DFT results

Formula	Symmetry	System	Theory	Remark	Result
AgI3	R-3m	-	DFT-LDA	-	computed band gap 0.00 eV
Pt1 Ti1 Zr2	Ama2	same cell size and shape as TiNb₂Pt	HISS	-	density of states within about 0.2 eV of the Fermi level 0.603 states/eV per atom
Au2 Si1 Te4 Zn1	I-4	-	hybrid DFT (HSE06)	-	volume 29.3 Å³/atom
As1 Lu2 O8 V1	I-4m2	-	DFT (r2SCAN)	doubtful	hole mass (harmonic mean over directions) 5.665 m_e
Ag1 F6 K1 Zr1	P312	-	DFT-LDA	doubtful: it includes the strain energy of another functional's geometry	formation energy -3.05 eV/atom
Ge2 Si3 Sn1	Imm2	-	DFT (PBEsol)	without LO-TO splitting	highest zone-center phonon frequency 451 cm-1
Ag2 S3 Si1	Cmc2₁	-	DFT (r2SCAN)	-	hole mass (harmonic mean over directions) 0.981 m_e; highest zone-centre vibration of the computed cell 569.4 cm⁻¹
Ce3 Co1 Sn1	Pm-3m	-	mBEEF	doubtful	formation energy -0.43 eV/atom
CrB-type NiB	-	+3% shear deformation between [010] and [100]	MACE-MPA-0 (machine-learned potential)	-	lowest optical phonon at the zone centre (negative if imaginary) 196.2 cm⁻¹
Lu1 Na1 Se2	R-3m	-	r²SCAN50	-	volume 24.5 Å³/atom
LiPr2Se3H	Immm	-	DFT (r2SCAN)	-	volume 21.2 Å³/atom
C1 N1 V2 Zr2	P2/m	-	HSEsol	-	density of states within about 0.2 eV of the Fermi level 0.423 states/eV per atom
Pd3 Zn1	Pm-3m	biaxially strained by +1.5% in the (001) plane	WC	-	volume 14.4 Å³/atom
Mg1 Te4 V2	C2/m	-	vdW-DF2	-	formation energy -0.43 eV/atom
ordered Ba₀.₅Sr₀.₅PbO₃	Imm2	-	DFT (PBEsol)	without LO-TO splitting	highest zone-center phonon frequency 593 cm-1
Hf2 N1	P-3m1	-	hybrid DFT (HSE06)	without LO-TO splitting	highest zone-center phonon frequency 510 cm-1
In4BAs3Sb2	Cm	-	DFT (r2SCAN)	-	volume 27.4 Å³/atom
In2Al5As4Sb3	R3m	-	PET-MAD-S 1.6 (machine-learned potential)	-	formation energy -0.38 eV/atom
ordered Ga₀.₄Al₀.₆As₀.₆Sb₀.₄	Imm2	biaxially strained by +3% in the (001) plane	hybrid DFT (HSE06)	-	computed smallest direct gap 1.191 eV; energy relative to the unstrained cell 14.24 meV/atom; mean in-plane stress, positive in tension 2.901 GPa
AlTi	Cmme	-	DFT-LDA	-	density of states within about 0.2 eV of the Fermi level 0.890 states/eV per atom; mean Fermi velocity 2.722 10⁵ m/s
YPd2Al	P63/mmc	-	DFT (PBEsol)	-	phonon-limited resistivity at 300 K 15.9 μΩ cm
Al1 Ga4 N4 Sb1	R3m	-	PET-OMAD-S (machine-learned potential)	-	volume 14.0 Å³/atom
RbCdSbCl6	P312	-	r²SCAN+SOC	-	mean electron effective mass 1.59 m_e
Ti1 W3	Pmm2	-	DFT (PBEsol)	-	volume 15.9 Å³/atom